compound & symmetry & functional & bulk elastic modulus [GPa] & experiment \\
\hline
fcc Sr & - & PET-OMAD-S (machine-learned potential) & 12 & bulk modulus 11.61 GPa \\
InBPSb & R3m & PET-MAD-S 1.6 (machine-learned potential) & 77 & - \\
Al4PSb3 & P-43m & PET-OMAD-S (machine-learned potential) & 57 & - \\
AuCuAl2 & P2/m & DFT-PBEsol & 122 & - \\
B6Hf2V & R-3m & PET-OMAD-S (machine-learned potential) & 240 & - \\
CMoNNb & P3m1 & DFT-PBEsol & 340 & - \\
Cl3Cs4I & Im-3m & DFT-PBEsol & 16 & - \\
pyrite-type RhSe2 & - & DFT-PBEsol & 135 & - \\
Br3ClH4Sr4 & I4mm & PET-OMAD-S (machine-learned potential) & 37 & - \\
C2TaTi & P4/mmm & DFT-PBEsol & 308 & - \\
CoRuSi2 & P4/mmm & DFT-PBEsol & 255 & - \\
AsB3Sb2 & Imm2 & PET-OMAD-S (machine-learned potential) & 108 & - \\